At the PBEsol level, Cr_Fe in Fe2AlGe (Fm-3m) (1-in-16 replacement) shows a density of states N(E) averaged over approximately EF ± 0.4 eV of 0.814 states/eV per atom, a spin polarization P close to the Fermi level of -3.23 % and a maximum local spin moment of 2.063 Bohr magnetons.

At the PBEsol level, As_Ge (site 1 of 3) in La2Pt3HfGe4 (C222) (1-in-12 replacement) shows a ΔE_sub of 0.17 eV.

At the AM05 level, the (010) surface of Ca3Pd2Sn3 (C2/m) (6.9 Å film) shows a density of states N(E) averaged over approximately EF ± 0.2 eV of 0.513 states/eV per atom.

Experiment gives undoped AlPO4 (phase not stated) an optical gap of 8.1 eV. According to PBEsol, Sn substituting for P in AlPO4 (Cmcm) (1 in 8) has a calculated widest band gap in the vicinity of the Fermi level of 3.927 eV and a calculated E_LUMO − E_HOMO of 0.000 eV.

At the HSE06 level, Mg2NiPdO6 (R3) shows a calculated band gap of 2.84 eV.

At the PBEsol level, Mn2Co4SiGe (P4/mmm) shows a mass density of 8.411 g/cm³, an average nearest-neighbor distance of 2.418 Å, a mean interatomic distance between silicon and its 8 nearest neighbouring atoms of 2.408 Å and a mean interatomic distance between germanium and its 8 nearest neighbouring atoms of 2.448 Å.

According to PBEsol+DMFT, Tb2Fe2CSi2 (C2/m) has a largest lasting magnetic moment of any d shell in the paramagnetic regime of 0.131 Bohr magnetons, a largest equal-time local magnetic moment of any d shell of 1.698 Bohr magnetons and a quasiparticle mass enhancement of 1.177.

At the HSE06 level, the (010) surface of Ca2AlGeAs (P21/m) (4.2 Å film) shows a calculated Eg^dir of 0.855 eV.

At the PBEsol level, Sc3Sn4Si (P-6) shows a formation enthalpy of -0.49 eV per atom.

At the PBEsol level, YNi2Zn4 (P4_2/mnm) (remark: without LO-TO splitting) shows a highest optical phonon frequency at Γ of 254 1/cm.

According to r²SCAN, neutral Li_i in LaY3O6 (R3) (30-atom simulation cell) has a M_tot per cell of 1 Bohr magnetons and a maximum local spin moment of 0.090 Bohr magnetons.

According to SG4, In_Hf in HfTiTe4 (P2/m) (1-in-4 replacement) (remark: doubtful: it includes the strain energy of another functional's geometry) has a ΔE_sub of 2.53 eV.

According to PBEsol, Sn6Te3Se2 (C2/m) has a formation enthalpy of -0.22 eV per atom.

At the HSE06 level, neutral V_Co (next to 4 Co, 4 Rh and 4 W) in TiWRh3Co3 (P-4m2) (32-atom simulation cell) shows a density of states N(E) averaged over approximately EF ± 0.4 eV of 0.410 states/eV per atom.

At the HSE06 level, Te substituting for P in ZnGePAs (Cc) (1 in 8) (remark: doubtful: it includes the strain energy of another functional's geometry) shows a ΔE_sub of 1.43 eV.

At the PBEsol level, a neutral Ag-on-Ce antisite in CeAgAs2 (P4/nmm) (32-atom cell) (remark: doubtful) shows a density of states N(E) averaged over approximately EF ± 0.4 eV of 2.018 states/eV per atom.